Calculated properties

Task: estimate the r2SCAN-L result for the Mg-Au-Bi compound Mg8Au3Bi2 (Cmmm).
Answer: N(E) within ~0.4 eV of EF 0.273 states/eV per atom

Task: estimate the PBEsol result for N substituting for C in Yb3InC (Pm-3m) (1 in 7).
Answer: N(E) within ~0.4 eV of EF 5.400 states/eV per atom

Q: What does MS1 give for Pt2TeSe3 (Pmc21)?
A: The N(E) within ~0.4 eV of EF is 0.332 states/eV per atom.

Q: What does PBEsol give for Fe incorporated on the Cu sublattice (site 1 of 4) in Mg-Zr-Cu compound Mg3ZrCu8 (P3m1) (sublattice concentration 1/24)?
A: The N(E) within ~0.4 eV of EF is 0.489 states/eV per atom, the spin polarization near the Fermi level is -11.09 %, the net magnetic moment of the simulation cell (spin only) is 2.95 μ_B and the largest atomic spin magnetic moment is 2.571 μ_B.